DFT results

We ran r2SCAN on U3Be2 (space group P6/mmm) and found that its crystal density is 15.89 g/cm^3, its E$_{compound}$ − E$_{competing}$ phases is 202 meV per atom, its atomisation energy per atom is 4.65 eV per atom and its electronic DOS g(E$_F$) is 1.13 per eV per atom.
When LiInSe$_2$ (lithium indium selenide) (space group P$\bar{4}$2c, tetragonal) is calculated with r2SCAN, the crystal density is 4.43 g/cm^3, the E$_{compound}$ − E$_{competing}$ phases is -80 meV per atom and the atomisation energy per atom is 3.31 eV per atom. In the lab, LiInSe2 (orthorhombic, Pna21) shows a density of 4.47 g/cm³.
When Ba2YInTe5 (space group Cmc21) is calculated with PBE, the crystal density is 5.52 g/cm^3, the E$_{compound}$ − E$_{competing}$ phases is 0 meV per atom and the atomisation energy per atom is 3.81 eV per atom.
When FeCrSeO$_6$ (space group P312, trigonal) is calculated with r²SCAN+U, the crystal density is 5.29 g/cm^3.